DFT results

TASK predicts that 1T-Gd2CCl2 (space group P-3m1) has a CBM effective mass of 0.41 m_0.